Calculated properties

crystal & symmetry & method & remark & magnetization M [μB/atom] \\
\hline
monoclinic Hf₂V₂C₃ & C2/m, no. 12 & r²SCAN & - & 0.00 \\
monoclinic Ca₂NdTaO₆ & Pc, no. 7 & HSE & 4f moments left out & 0.00 \\
D019 Ti₃Ga & - & r²SCAN & - & 0.00 \\
orthorhombic W₃MnB₄ & Pmm2, no. 25 & r²SCAN & - & 0.34 \\
1T-TaTe₂ & P3̄m1, no. 164 & vdW-DF3-opt2 & - & 0.00 \\
rhombohedral Lu₂C & R3̄m, no. 166 & r²SCAN & the magnetic order is undecided & 0.06 \\
rhombohedral CeAgPO & R3̄m, no. 166 & r2SCAN+rVV10 & - & 0.00 \\
orthorhombic Cu₂GeO₃ & Cmc2₁, no. 36 & r²SCAN & - & 0.00 \\
trigonal MgZn₂As₂ & P3̄m1, no. 164 & optB86b-vdW & - & 0.00 \\
orthorhombic MgCd₂S₃ & Cmc2₁, no. 36 & r2SCAN+rVV10 & - & 0.00 \\
Fe13Ge2 & P-1 & r2SCAN+rVV10 & - & 2.21 \\
monoclinic NaAu₃O₄ & P2₁/c, no. 14 & r²SCAN & - & 0.00 \\
monoclinic Gd₂ZrO₅ & P2₁/c, no. 14 & r²SCAN & the magnetic order is undecided & 0.00 \\
Sr3GeO5 & P4/ncc & HSE & - & 0.00 \\
tetragonal Rh₄Pd₂In₂C & P4/mmm, no. 123 & r²SCAN & - & 0.00 \\
orthorhombic YCoGa₂ & Cmmm, no. 65 & r2SCAN+rVV10 & - & 0.00 \\
hexagonal CaCdSn & P6̄2m, no. 189 & r²SCAN & - & 0.00 \\
orthorhombic Ag₂FeSiSe₄ & Pmn2₁, no. 31 & r²SCAN & - & 0.00 \\
rhombohedral Ag₆CrCl₁₂ & R3̄, no. 148 & r²SCAN & the magnetic order is undecided & 0.14 \\
tetragonal Na₈Sr & I4/mmm, no. 139 & r²SCAN & - & 0.00 \\
rhombohedral La₄Ti₃O₁₂ & R3̄, no. 148 & HSE & - & 0.00 \\
CsNaTe & P4/nmm & HSE06+D3 & - & 0.00 \\
orthorhombic Cs₃Tl₇Bi₄ & Immm, no. 71 & r2SCAN+rVV10 & - & 0.00 \\
monoclinic Y₅TeSe₄ & C2/m, no. 12 & r2SCAN+rVV10 & - & 0.00 \\